DFT results

At the r2SCAN level, CsPaO₃ (Pm3̄m) shows a formation energy from the elements of -3.3 eV/atom. According to r2SCAN, Cs₂BeGeO₄ (F4̄3m) has a formation energy from the elements of -2.1 eV/atom. At the HSE06+D3 level, PbGeP₂S₆ (P2₁) shows a magnetic moment of 0.0 μB/atom. At the r2SCAN level, the NaLiPtSn(110) surface (F4̄3m) shows a γ_surf of 0.6 J m⁻². According to PBE, a film of TiN 2 nm thick with phosphorus segregated at its Σ5(210) grain boundaries has a copper solution energy E_sol of 1.10 eV, a copper migration energy of 2.49 eV and an excess energy per unit grain boundary area of -0.782 J m⁻². At the r2SCAN level, NdNi₂Sb₂ (Pnma) shows an atomic volume of 20 Å³/atom. At the LDA level, NaLi4 (R-3m) shows a crystallographic density Dx of 0.77 g/cc and a DOS at EF of 0.49 per eV per atom. At the r2SCAN level, Si: silicon with 2 P added and 1 Si removed, structure a78e8b shows an energy relative to the starting structure of -0.53 eV. According to r2SCAN+rVV10, Zr₁₁Te₈ (C2/m) has a crystallographic density Dx of 6.60 g/cc, a formation energy ΔEcp relative to the most competing phases of 49 meV atom⁻¹, a cohesive energy per atom of 5.40 eV/atom and a DOS at EF of 0.57 per eV per atom. At the r2SCAN+rVV10 level, PbGeO₃ (R3̄) shows a hole effective mass in the lightest direction of 0.78 m₀, a largest principal effective mass of holes of 1.15 m₀, a hole density-of-states effective mass of 0.99 m₀, a VB1–VB2 splitting at the VBM of 1.04 eV, a smallest separation ΔE_min to the next band for near-edge hole states of 0.88 eV and an absolute VBM offset between spin channels of 0.00 eV. At the RPBE level, the (20-1) surface of NbP2 (C2/m) shows an adsorption energy of atomic hydrogen at the GGA-RPBE level of -0.47 eV. At the HSE06 level, MgSn(BO3)2 (R-3) shows a calculated Eg of 5.8 eV.